Calculated properties

Crystal	System	Functional	Remark	Result
substitutional Mo on the Zr site in amorphous ZrB2	average over sites	r2SCAN	not checked against measurements; a learned potential made the glass; the electronic state varies in some hops; sites were chosen for an easy hop of the host's atom	Em (hop into adjacent Zr vacancy) 2.18 eV; excess activation energy of vacancy-mediated hopping over Zr's own (hop barrier difference less vacancy binding) 0.88 eV
substitutional Al on the Zr site in amorphous Zr61Ni39	average over sites	PBEsol on r2SCAN geometries	not checked against measurements; a learned potential made the glass; only 2 sites gave a value; sites were chosen for an easy hop of the host's atom	Em (hop into adjacent Zr vacancy) 1.29 eV
substitutional Rh on the Zr site in amorphous ZrB2	average over sites	RPBE on r2SCAN geometries	not checked against measurements; a learned potential made the glass; sites were chosen for an easy hop of the host's atom	Em (hop into adjacent Zr vacancy) 1.22 eV
substitutional Cu on the Zr site in amorphous ZrB2	average over sites	PBEsol on r2SCAN geometries	not checked against measurements; a learned potential made the glass; some hops end in hardly any well; sites were chosen for an easy hop of the host's atom	Em (hop into adjacent Zr vacancy) 0.71 eV
substitutional Rh on the Zr site in amorphous Ru50Zr50	average over sites	RPBE on r2SCAN geometries	not checked against measurements; a learned potential made the glass; some hops end in hardly any well; only 1 site gave a value; sites were chosen for an easy hop of the host's atom	Em (hop into adjacent Zr vacancy) 0.40 eV